Computed values

Al<sub>3</sub>B<sub>2</sub>As<sub>5</sub> [Imm2] / r2SCAN+D3(BJ)+SOC / m<sub>h</sub>* (harmonic average over directions): 0.225 mₑ
Sc2CrH6 [Fm-3m] / HISS (remark: doubtful) / m<sub>h</sub>* (harmonic average over directions): 3.079 mₑ
Tl<sub>2</sub>HSBr [P2<sub>1</sub>/m] / DFT (PBEsol) / m<sub>h</sub>* (harmonic average over directions): 0.438 mₑ / Voigt–Reuss–Hill shear modulus: 5.80 GPa / polycrystalline Young's modulus (Hill): 15.73 GPa / Poisson's ratio from the Hill-averaged bulk and shear moduli: 0.357 / polycrystalline longitudinal sound velocity: 1.951 km/s
AuNaKAsO<sub>4</sub> [I-4] / SCAN / m<sub>h</sub>* (harmonic average over directions): 2.837 mₑ
W2MoS4Te2 [Cm], sheet, 1 layer / r2SCAN+rVV10 / m<sub>h</sub>* (harmonic average over directions): 5.554 mₑ
Zn<sub>2</sub>Ge<sub>2</sub>P<sub>3</sub>As [C2] / HSE06 hybrid DFT / m<sub>h</sub>* (harmonic average over directions): 0.230 mₑ
AgMgP [F-43m] / r2SCAN meta-GGA / m<sub>h</sub>* (harmonic average over directions): 0.146 mₑ
RbTlIn2Cl4 [P2/m] / mBEEF (remark: doubtful) / m<sub>h</sub>* (harmonic average over directions): 0.543 mₑ
CrInCs<sub>2</sub>I<sub>2</sub>Cl<sub>4</sub> [I4/mmm] / DFT (PBEsol) / m<sub>h</sub>* (harmonic average over directions): 0.242 mₑ / maximum phonon frequency at Γ (simulation cell): 279.9 1/cm / largest on-site spin moment: 2.822 Bohr magnetons
BaSr5N3H3 [P31m] / TM (remark: doubtful) / m<sub>h</sub>* (harmonic average over directions): 2.648 mₑ
Mg<sub>6</sub>SeS<sub>2</sub>Te<sub>3</sub> [P31m] / DFT (PBEsol) (remark: doubtful) / m<sub>h</sub>* (harmonic average over directions): 0.464 mₑ
HgZn<sub>3</sub>Ge<sub>2</sub>Te<sub>8</sub> [C2] / BLYP+D3 (remark: doubtful: the gap is so narrow that the bands may be inverted) / m<sub>h</sub>* (harmonic average over directions): 0.120 mₑ
La<sub>2</sub>RbCsO<sub>4</sub> [P-6m2] / r2SCAN+D4 / m<sub>h</sub>* (harmonic average over directions): 1.625 mₑ
ZnBeTe<sub>2</sub> [Cm] / HSE06 hybrid DFT / m<sub>h</sub>* (harmonic average over directions): 0.275 mₑ
Sn<sub>2</sub>ZrS<sub>6</sub> [P-31m], nanosheet, 1L / HISS+SOC (remark: doubtful) / m<sub>h</sub>* (harmonic average over directions): 0.621 mₑ
SnHfS<sub>4</sub> [Imma] / DFT (PBEsol) / m<sub>h</sub>* (harmonic average over directions): 0.323 mₑ
SnAg<sub>2</sub>BeS<sub>4</sub> [I-42m] / mBEEF / m<sub>h</sub>* (harmonic average over directions): 0.450 mₑ
cubic ScF<sub>3</sub> / r2SCAN meta-GGA (remark: doubtful) / m<sub>h</sub>* (harmonic average over directions): 3.423 mₑ
Zn<sub>2</sub>SnGeW<sub>2</sub>O<sub>12</sub> [P-3] / mTASK / m<sub>h</sub>* (harmonic average over directions): 1.707 mₑ
AlMg2SbO6 [R3] / DFT (PBEsol) / m<sub>h</sub>* (harmonic average over directions): 2.029 mₑ / Voigt–Reuss–Hill shear modulus: 107.6 GPa / polycrystalline Young's modulus (Hill): 270.6 GPa / c<sub>11</sub>: 341.7 GPa / c<sub>12</sub>: 124.2 GPa / c<sub>13</sub>: 107.3 GPa
Mg<sub>8</sub>SiGe<sub>3</sub>O<sub>16</sub> [Pm] / OFR2 / m<sub>h</sub>* (harmonic average over directions): 2.217 mₑ
Al<sub>4</sub>GaAs<sub>2</sub>Sb<sub>3</sub> [I-4m2] / DFT (PBEsol) / m<sub>h</sub>* (harmonic average over directions): 0.166 mₑ / Voigt–Reuss–Hill shear modulus: 32.34 GPa / polycrystalline Young's modulus (Hill): 82.08 GPa / c<sub>11</sub>: 108.6 GPa / c<sub>12</sub>: 24.73 GPa
CoSb<sub>2</sub>O<sub>3</sub>Br<sub>2</sub> [P-1], nanosheet, 1L / HISS (remark: not the ground state) / m<sub>h</sub>* (harmonic average over directions): 0.981 mₑ / largest on-site spin moment: 2.638 Bohr magnetons
PbLaO<sub>2</sub>Cl [P2<sub>1</sub>/m] / DFT (PBEsol) / m<sub>h</sub>* (harmonic average over directions): 1.555 mₑ / Voigt–Reuss–Hill shear modulus: 16.27 GPa / polycrystalline Young's modulus (Hill): 42.82 GPa / Poisson's ratio from the Hill-averaged bulk and shear moduli: 0.316 / polycrystalline longitudinal sound velocity: 3.117 km/s
Y<sub>4</sub>CaSrO<sub>8</sub> [Amm2] / DFT (PBEsol) (remark: doubtful) / m<sub>h</sub>* (harmonic average over directions): 1.353 mₑ
Al<sub>8</sub>GaInN<sub>10</sub> [P4/m] / MS0 / m<sub>h</sub>* (harmonic average over directions): 1.623 mₑ / mixing enthalpy with respect to I4/m GaAl<sub>4</sub>N<sub>5</sub> and I4/m InAl<sub>4</sub>N<sub>5</sub>: 11.84 meV per atom
MnTl<sub>2</sub>BrCl<sub>5</sub> [I4mm] / DFT (PBEsol) / m<sub>h</sub>* (harmonic average over directions): 0.887 mₑ / Voigt–Reuss–Hill shear modulus: 9.22 GPa / polycrystalline Young's modulus (Hill): 24.07 GPa / maximum phonon frequency at Γ (simulation cell): 343.4 1/cm / largest on-site spin moment: 2.800 Bohr magnetons / E<sub>MAE</sub> (easy axis > 0): -0.022 meV per atom
Sn<sub>2</sub>BeMgAs<sub>4</sub> [I-4] / HSE06 hybrid DFT / m<sub>h</sub>* (harmonic average over directions): 0.192 mₑ
Ga4TeSeS2, isolated sheet / DFT-LDA / m<sub>h</sub>* (harmonic average over directions): 0.220 mₑ
InCaCsBr<sub>6</sub> [P312] / r2SCAN meta-GGA (remark: doubtful) / m<sub>h</sub>* (harmonic average over directions): 4.393 mₑ
ordered Sn<sub>0.25</sub>Ge<sub>0.75</sub>Se<sub>2</sub> [C2] / DFT (PBEsol) / m<sub>h</sub>* (harmonic average over directions): 0.391 mₑ / Voigt–Reuss–Hill shear modulus: 9.82 GPa / polycrystalline Young's modulus (Hill): 24.60 GPa / Poisson's ratio from the Hill-averaged bulk and shear moduli: 0.253 / polycrystalline longitudinal sound velocity: 2.485 km/s / polycrystalline shear wave velocity: 1.428 km/s
NbTaSrBa<sub>3</sub>O<sub>9</sub> [P3m1] / r2SCAN meta-GGA / m<sub>h</sub>* (harmonic average over directions): 1.869 mₑ